Crystal & Space group & Case & Functional & Remark & Result \\
\hline
rhombohedral PbGe$_{2}$Si$_{5}$ & R3m & - & DFT (r2SCAN) & - & formation energy per atom 0.2 eV atom⁻¹ \\
trigonal ZrP$_{2}$O$_{6}$F$_{2}$ & P$\bar{3}$m1 & (0001) biaxial strain, ε = +3% & r2SCAN+D3(BJ) & doubtful & c lattice constant 5.414 angstrom \\
beta-MoGe2 & I4/mmm & -1.2% uniaxial strain along [100] & PET-MAD-S 1.6 (machine-learned potential) & - & E$_{strained}$ − E$_{unstrained}$ 1.755 meV/atom; uniaxial stress (tension positive) -3.239 GPa \\
monoclinic Si$_{3}$CN$_{4}$ & Pm & - & r2SCAN+D3(BJ) & - & volume per atom 11 Å3/atom \\
BaCaPt2N2 & P-4m2 & - & HISS & - & electronic DOS in a window of about ±0.2 eV centered on the Fermi energy 0.232 states/eV per atom \\
cubic SrLaAgAl & F$\bar{4}$3m & - & hybrid DFT (HSE06) & - & formation energy per atom -0.2 eV atom⁻¹ \\
AgCu2SbTe4 & I-42m & -0.75% biaxial strain in the (110) plane & hybrid DFT (HSE06) & - & E$_{strained}$ − E$_{unstrained}$ 0.886 meV/atom; mean in-plane stress σ$_{∥}$ (positive = tensile) -0.638 GPa \\
tetragonal Sc$_{3}$AuIn$_{2}$ & P4/mmm & - & PET-OMat-S (machine-learned potential) & without LO-TO splitting & top zone-centre optical mode 212 1/cm \\